[r2SCAN meta-GGA] LiNb2O5 (P1), (112) surface (remark: may be polar): surface energy = 0.9 J/m²
[r2SCAN meta-GGA] Fe4Mn (Fmmm), (100) facet: surface energy = 2.0 J/m²
[r2SCAN meta-GGA] SnAu8S6 (Pna21), (110) facet (remark: perhaps lowered by a distortion): surface energy = 0.3 J/m²
[r²SCAN+rVV10] beta-lithium phosphate (Pmn21), (230) facet: surface energy = 0.7 J/m²
[r2SCAN meta-GGA] Au11Mn3 (C2/m), (110) facet: surface energy = 1.2 J/m²
[r2SCAN meta-GGA] Zr3Zn3C (Fd-3m), (211) surface: surface energy = 1.9 J/m²
[r2SCAN meta-GGA] wurtzite ZnSe (P63mc), (11-20) surface: surface energy = 0.4 J/m² [measured: ZnSe (F-43m): surface energy 0.6 J/m² ((110) face, fracture energy, fracture experiments)]
[r2SCAN meta-GGA] CuAuS (Cmcm), (100) surface: surface energy = 0.3 J/m²
[r2SCAN meta-GGA] Ga2SrB2O7 (Cmcm), (110) facet: surface energy = 1.0 J/m²
[r²SCAN+rVV10] Ag3GeTe4 (I-42m), (102) surface: surface energy = 0.3 J/m²
[r²SCAN+rVV10] AgRhS2 (R3m), (10-14) surface (remark: may be polar): surface energy = 0.8 J/m²
[DFT (PBEsol)] Ho2Re2C3 (C2/m), (31-1) surface: surface energy = 1.6 J/m²
[r2SCAN meta-GGA] C14 TiZn2 (P63/mmc), (20-21) surface: surface energy = 1.8 J/m²
[r²SCAN+rVV10] SrIr2In2 (I4/mmm), (101) surface: surface energy = 1.3 J/m²
[r2SCAN meta-GGA] Be2SnGeP4 (I-4), (213) surface (remark: may be polar): surface energy = 1.2 J/m²
[r2SCAN meta-GGA] Sc3PbN2 (P63/mmc), (10-10) facet: surface energy = 1.3 J/m²
[r2SCAN meta-GGA] MgCa3Se4 (Cmmm), (100) facet: surface energy = 0.4 J/m²
[r2SCAN meta-GGA] In8PdSc2 (P4/mmm), (100) facet: surface energy = 0.8 J/m²
[r2SCAN meta-GGA] Rh4CsSb12 (Im-3), (310) facet: surface energy = 0.8 J/m²
[r2SCAN meta-GGA] Pd7Mn3 (C2/m), (100) facet: surface energy = 1.7 J/m²
[r2SCAN meta-GGA] ScKTe2 (R-3m), (10-11) facet: surface energy = 0.4 J/m²
[r2SCAN meta-GGA] AlFeNb6 (Pm-3), (210) facet: surface energy = 2.4 J/m²
[r2SCAN meta-GGA] Zn4TeS3 (R3m), (11-20) surface: surface energy = 0.3 J/m²
[r2SCAN meta-GGA] Al3Ba2Ge (Pmm2), (012) facet: surface energy = 0.7 J/m²
[r2SCAN meta-GGA] tetragonal zirconium oxysulfide (P4/nmm), (001) facet: surface energy = 0.5 J/m²
[r2SCAN meta-GGA] Ta4BaO6 (P4/mmm), (100) facet: surface energy = 1.6 J/m²
[r2SCAN meta-GGA] SrLiSb (Pnma), (013) facet: surface energy = 0.7 J/m²
[r2SCAN meta-GGA] Rh3CaC (Pm-3m), (100) facet: surface energy = 1.8 J/m²
[r²SCAN+rVV10] AlCuTeSe (Cc), (110) facet: surface energy = 0.6 J/m²
[r2SCAN meta-GGA] AgReO4 (I41/a), (101) surface: surface energy = 0.3 J/m²
[r2SCAN meta-GGA] IrMnSi (Pnma), (100) facet: surface energy = 1.9 J/m²
[r²SCAN+rVV10] Zn2Hg2TeS3 (C2), (10-1) facet: surface energy = 0.5 J/m²